Computed values

C at the coincidence interface of Rh(111) with N-terminated TiN(111) (one solute atom per 1.00 nm², matched at 16:13 surface cells, rotated by 13.9°, TiN strained by -0.4% and -0.4%) was studied in r²SCAN (remark: not checked against measurements; an idealized interface, with no sites tried inside the TiN; the host has moments that may be an artifact), where its E_seg^FS, interstitial solute from bulk Rh to the Rh fracture surface (negative = bound) equals -0.79 eV.
Within r²SCAN, Rh(111)/Ru(0001) (coherent interface, interfacial solute: C) (one solute per 0.75 nm² of interface, lattice-matched at 1:1 surface cells with a 0° twist, mismatch strain of -0.6% and -0.6% taken up by Ru) (remark: not checked against measurements; an idealized interface, with no sites tried inside the Ru; the host has moments that may be an artifact; the conductor would break within itself first) is found to have a free-surface segregation energy from an interstitial site in bulk Rh (negative if bound) (solute on the Ru fracture surface) of -0.97 eV.
Within r²SCAN, H at the Σ7 symmetric tilt GB with (321) boundary plane and [1̄11] rotation axis in fcc Rh (solute coverage of one atom per 0.81 nm²) (remark: not checked against measurements; the host has moments that may be an artifact) is found to have a free-surface segregation energy of an interstitial solute in bulk rhodium (Rh), solute at its post-cleavage position without relocation (negative if favourable) of -0.80 eV.
Within r²SCAN, O at the coincidence interface of Rh(111) with cubic (3C) SiC(111) terminated by Si (interfacial solute density of one atom per 0.75 nm², 4:3 surface cells in coincidence at 30°, SiC side strained by 0.7% and 0.7%) (remark: not checked against measurements; an idealized interface, with no sites tried inside the SiC; the conductor would break within itself first; includes a transfer of charge that parted faces wouldn't have) is found to have a free surface segregation energy, bulk Rh interstitial site → SiC fracture surface (negative when surface-bound) of -4.80 eV.